triclinic AgPH2Se4 in P1 / hybrid DFT (HSE06) / calculated Eg^dir: 2.65 eV / calculated band gap with SOC: 2.45 eV
InAl4Te7 in Pmn21 / hybrid DFT (HSE06) / calculated Eg^dir: 0.61 eV
triclinic KLiNp2Br8 in P-1 / hybrid DFT (HSE06) / calculated Eg^dir: 3.18 eV
monoclinic Nd2Ta2O7Cl2 in C2/m / DFT (r2SCAN) (remark: 4f levels left out) / calculated Eg^dir: 3.74 eV / calculated band gap with SOC: 3.61 eV / calculated min. direct gap (incl. SOC): 3.66 eV